Simulation summary

[r²SCAN+rVV10] orthorhombic BaLaAgS3 (Pnma): Ag-projected ⟨ω_ph⟩ = 91 1/cm, Ba-projected ⟨ω_ph⟩ = 81 1/cm, La-projected ⟨ω_ph⟩ = 114 1/cm, S-projected ⟨ω_ph⟩ = 212 1/cm
[r²SCAN] trigonal V5S6 (P-31c): V-projected ⟨ω_ph⟩ = 207 1/cm, S-projected ⟨ω_ph⟩ = 280 1/cm
[r²SCAN+U] triclinic AgCr(PO4)2 (P-1): Ag-projected ⟨ω_ph⟩ = 119 1/cm, Cr-projected ⟨ω_ph⟩ = 336 1/cm, P-projected ⟨ω_ph⟩ = 597 1/cm, O-projected ⟨ω_ph⟩ = 504 1/cm
[r²SCAN] cubic TaMnRuSn (F-43m): Ta-projected ⟨ω_ph⟩ = 138 1/cm, Mn-projected ⟨ω_ph⟩ = 236 1/cm, Ru-projected ⟨ω_ph⟩ = 196 1/cm, Sn-projected ⟨ω_ph⟩ = 173 1/cm
[r²SCAN] Mg3Nb2O8 (C2/m): Mg-projected ⟨ω_ph⟩ = 320 1/cm, Nb-projected ⟨ω_ph⟩ = 273 1/cm, O-projected ⟨ω_ph⟩ = 453 1/cm
[r²SCAN+rVV10] orthorhombic Cs2Mn3S4 (Ibam): Cs-projected ⟨ω_ph⟩ = 63 1/cm, Mn-projected ⟨ω_ph⟩ = 174 1/cm, S-projected ⟨ω_ph⟩ = 226 1/cm
[r²SCAN+U] NiTiF6 (R-3): Ni-projected ⟨ω_ph⟩ = 231 1/cm, Ti-projected ⟨ω_ph⟩ = 369 1/cm, F-projected ⟨ω_ph⟩ = 309 1/cm
[r²SCAN+rVV10] orthorhombic scandium(III) telluride (Immm): average phonon frequency = 131 1/cm, Debye temperature from the mean lattice vibrational frequency = 251 K, widest phononic band gap = 12 1/cm, zero-point energy = 24.4 meV per atom, specific heat c_v at 298 K = 0.254 J/(g K)
[r²SCAN+rVV10] orthorhombic lead(II) chloride: Pb-projected ⟨ω_ph⟩ = 58 1/cm, Cl-projected ⟨ω_ph⟩ = 147 1/cm
[r²SCAN] terlinguaite (Hg2OCl): Hg-projected ⟨ω_ph⟩ = 85 1/cm, O-projected ⟨ω_ph⟩ = 388 1/cm, Cl-projected ⟨ω_ph⟩ = 139 1/cm
[r²SCAN] Th(SO4)(OH)2 (Pnma): Th-projected ⟨ω_ph⟩ = 122 1/cm, H-projected ⟨ω_ph⟩ = 1585 1/cm, S-projected ⟨ω_ph⟩ = 693 1/cm, O-projected ⟨ω_ph⟩ = 463 1/cm
[r²SCAN] Ba3MgRu2O9 (P-3m1): Ba-projected ⟨ω_ph⟩ = 115 1/cm, Mg-projected ⟨ω_ph⟩ = 290 1/cm, Ru-projected ⟨ω_ph⟩ = 261 1/cm, O-projected ⟨ω_ph⟩ = 398 1/cm
[r²SCAN] LaOTeSe2 (P4/nmm): La-projected ⟨ω_ph⟩ = 130 1/cm, O-projected ⟨ω_ph⟩ = 351 1/cm, Te-projected ⟨ω_ph⟩ = 106 1/cm, Se-projected ⟨ω_ph⟩ = 116 1/cm
[r²SCAN] monoclinic Na3Al(HPO4)(PO4)(OH) (C2/m): Na-projected ⟨ω_ph⟩ = 195 1/cm, Al-projected ⟨ω_ph⟩ = 414 1/cm, H-projected ⟨ω_ph⟩ = 1654 1/cm, P-projected ⟨ω_ph⟩ = 649 1/cm, O-projected ⟨ω_ph⟩ = 511 1/cm
[r²SCAN] rutile iridium oxide: average phonon frequency = 438 1/cm, Debye temperature from the mean lattice vibrational frequency = 839 K, widest phononic band gap = 134 1/cm, zero-point energy = 81.4 meV per atom, specific heat c_v at 298 K = 0.229 J/(g K)
[r²SCAN] tetragonal silver metaborate (I-42d): Ag-projected ⟨ω_ph⟩ = 111 1/cm, B-projected ⟨ω_ph⟩ = 714 1/cm, O-projected ⟨ω_ph⟩ = 510 1/cm